First-principles data

## AlIn3 in Pm-3m
PBEsol results
formation energy per atom: 0.11 eV atom⁻¹